Calculated properties

Sc2ZrAs2S2 (Pmmm), +3% biaxial strain in the (010) plane, other dimensions held
functional: rSCAN
theoretical band gap: 0.00 eV

WSTe (R3m)
functional: GW (G0W0@PBE)
theoretical band gap: 0.78 eV

zinc-blende ZnS, biaxially strained by +1% in the (111) plane
functional: revPBE
theoretical band gap: 2.23 eV
observed: unstrained ZnS (zincblende, F-43m): band gap = 3.54 eV (300 K, direct)

ZnSiN2 (R3m)
functional: revPBE
theoretical band gap: 0.75 eV